We ran rev-vdW-DF2//r2SCAN+rVV10 on the reaction Al* + 3 F* + 3 HI(g) → Al vacancy + AlI3(g) + 3 HF(g) at a top Al atom (originally bonded to 6 F) on α-AlF3(01-12) at its sixfold site (1.92 nm² cell) (remark: r2SCAN+rVV10 missed its lab check on which materials etch) and found that its energy of the overall reaction per atom removed is 5.82 eV.
When the reaction Sn* + 4 F* + 3 Hacnac(g) → Sn vacancy + SnF(acnac)3(g) + 3 HF(g) (acnac = 4-iminopent-2-en-2-olate) at a top Sn atom (originally bonded to 6 F) on (001) surface of SnF₄ (cell area 1.65 nm²) is calculated with rev-vdW-DF2//r2SCAN+rVV10 (remark: r2SCAN+rVV10 missed its lab check on which materials etch), the energy of the overall reaction per atom removed is 3.27 eV.
We ran ωB97M-V//r2SCAN+rVV10 on the reaction In* + 3 F* + en(g) → In vacancy + InF3(en)(g) (en = ethylenediamine) at a top In atom (originally bonded to 3 O and 3 F) on fluorinated bixbyite In2O3(111), with 3.4 F per nm² (1.78 nm² cell) (remark: not checked against measurements) and found that its energy of the overall reaction per atom removed is 4.47 eV.
We ran r2SCAN+rVV10 on the reaction Fe* + 2 Cl* + 2 Hhfac(g) → Fe vacancy + Fe(hfac)2(g) + 2 HCl(g) at a top Fe atom (originally bonded to 5 Cl) on (101̄4) surface of FeCl₂ (cell area 1.50 nm²) (remark: this method missed its lab check on which materials etch; includes a rearrangement of the surface; the vacancy's form may be peculiar to r2SCAN+rVV10) and found that its energy of the overall reaction per atom removed is 1.46 eV.